Calculated properties

Crystal	Symmetry	Method	Result
CeLa2Br6	No. 12	r²SCAN+rVV10	in-plane electron effective mass 0.84 m₀; electron effective mass m_n* (density of states) 1.9 m₀; conduction band effective density of states N_c at 300 K 6.8e+19 cm^-3; energy separation to the next conduction band of the same spin 0.22 eV; energy offset to the CBM of the other spin channel 0.26 eV; hole effective mass m_p* 8.5 m₀
CrTlK2Cl8	No. 10	r²SCAN+U+rVV10	Cr-site μ_spin magnitude (incl. SOC) 2.71 Bohr magnetons; net spin magnetic moment including spin–orbit interaction 3.00 μB per formula unit